First-principles data

Calculations on an N-vacancy–2H complex near the interface of an Al2SiO5 overlayer on GaN(0001) (1.5 Å from the Al2SiO5/Ga-face GaN(0001) interface (interface 1), on the GaN side) with HISS (remark: one site in one model; a metastable level in HSE06; the passivant doesn't stay bonded at the defect; the defect moves or rebonds away from this site; includes a wider rearrangement of the stack; the same calculation in HSE06 missed its lab check) yield a transition level above valence band of GaN (+4/+3) of 1.38 eV.

Calculations on a near-interface O interstitial at SiO2 on GaN(1-100) (z = 0.5 Å into a-SiO2 (z = 0 at interface 1), nearest bonded atoms 2 Si at q = 0 and 2 Si at q = -2) with r²SCAN (remark: one site in one model; one charge is only metastable; the defect moves or rebonds away from this site; the same calculation in HSE06 missed its lab check) yield a transition level above valence band of GaN (0/-1) of 2.50 eV.

With HISS, we obtain for a V_O–H pair near the HfO2/GaN(0001) heterointerface (interface 1 between GaN (Ga face, (0001)) and amorphous HfO2, 0.8 Å into the HfO2) (remark: one site in one model; one charge is only metastable; includes a wider rearrangement of the stack; the same calculation in HSE06 missed its lab check) a transition level above valence band of GaN (+1/0) of 5.18 eV.

With TASK, we obtain for a V_O–H pair near the Al2O3/GaN(0001) heterointerface (interface 1 between GaN (Ga face, (0001)) and amorphous Al2O3, 4.8 Å into the Al2O3) (remark: one site in one model; one charge is only metastable; the same calculation in HSE06 missed its lab check) a transition level above valence band of GaN (+1/0) of 3.83 eV.